crystal  symmetry  method  ε′(633 nm)  absorptive part ε_2 of the complex permittivity for 633 nm light
NiMgY  P-62m  r²SCAN  -6.8  20